Computed values

| Formula | System | Functional | Remark | Reacting Hf-Cl distance at the transition state [Å] | Reacting Cl-W distance at the transition state [Å] |
|---|---|---|---|---|---|
| bare W(110) | reaction HfCp2Cl2 → Hf(C5H5)2Cl* + Cl* (HfCp2Cl2 = dichlorobis(cyclopentadienyl)hafnium) at a full inhibitor layer of acetylacetone (enol) (bound by Hacac → C5H7O2* + ½ H2; 2.7 per nm²), 1.48 nm² cell | r2SCAN+rVV10 | other bonds change too; the inhibitors move aside, over an unknown barrier | 3.44 | 4.02 |